## Al1 B1 N1 Sb1 (R3m, no. 160)
DFT-PBEsol results
volume: 14.4 Å³/atom